r2SCAN predicts that tetragonal TaRuBa2O6 in #123 has a maximum site-projected spin moment of 0.816 Bohr magnetons.